DFT results

compound; system; theory; remark; result
amorphous SiO2 with a surface OH density of 4.1 nm⁻²; band of the O-H stretch of hydrogen-bonded OH bonded to Hf (one mode per cell) at the reacting site before the step O-H* + O-Hf(OH)3* → (O)2Hf(OH)2* + H2O (earlier: HfCl4 binds at O-H and loses Cl as HCl, then H2O replaces the grafted group's Cl with OH, releasing HCl (three times)), 1.5 nm² surface cell; r2SCAN+rVV10; one small patch, and a learned potential made the glass; "mean length of the stretching bonds 0.963 Å; Cartesian force constant between the bond's two atoms (along the bond) 49.0 eV/Å²; hydrogen-bond length from H to O 2.13 Å"
β-Si3N4(0001) with 6.0 NH2 and 6.0 NH per nm²; band of the free N-H stretch of weakly hydrogen-bonded NH2 bonded to Si (one mode per cell) at the reacting site before the step N-HfCl2(NH2)* + NH3 → N-HfCl(NH2)2* + HCl (earlier: HfCl4 binds at N-H and loses Cl as HCl, then NH3 replaces the grafted group's Cl with NH2, releasing HCl), 1.5 nm² cell; r2SCAN+rVV10; -; "mean length of the stretching bonds 1.013 Å; Cartesian force constant between the bond's two atoms (along the bond) 41.5 eV/Å²"
clean (2 × 1) Si(001) surface; "band of the symmetric Si-Cl stretch of Cl bonded to Si (mixed with the Ge-Si stretch of Si bonded to three Cl and Ge; the higher in wavenumber of 2 such; one mode per cell) at the reacting site after the step SiHCl3(g) → SiCl3* + H* (at the two atoms of one dimer (bare Si and bare Ge)), 2.4 nm² surface cell"; r2SCAN+rVV10; the product may have lower forms; "mean length of the stretching bonds 2.051 Å; Cartesian force constant between the bond's two atoms (along the bond) 14.2 eV/Å²; share of the named motion in the band 63 %"